| crystal | symmetry | system | theory | result |
|---|---|---|---|---|
| trigonal TaLaSbO₆ | P312 | - | CHGNet 0.3.0 (machine-learned potential) | lowest optical phonon at the zone centre (negative if imaginary) 67.51 cm⁻¹ |
| hexagonal Pb₂Pd₆Sc | P6̄2m | - | PET-MAD-S 1.6 (machine-learned potential) | elastic constant C44 27.25 GPa; Poisson's ratio (Hill average) 0.384; longitudinal speed of sound in a polycrystal 3.603 km/s; transverse speed of sound in a polycrystal 1.562 km/s; elastic Debye temperature 201.2 K |
| monoclinic SnAg₄SiS₆ | Cm | sheared by +1.5% between the [100] and [010] axes | DFT (PBEsol) | density of states within about 0.4 eV of the Fermi level 0.125 states/eV per atom; energy relative to the unstrained cell 0.279 meV/atom; shear stress 0.271 GPa |
| SnGeSe2 | Pmn21 | +0.5% uniaxial strain along [100] | rev-vdW-DF2 | volume 25 Å³ per atom |